First-principles data

Calculations on the Hf_Si-B_Si associate in beta-silicon nitride (charge state -1, C1 symmetry, close to Cs) with r²SCAN yield a bond length B-N (the shortest at the defect) of 1.515 Å and a net spin moment of 0 μB.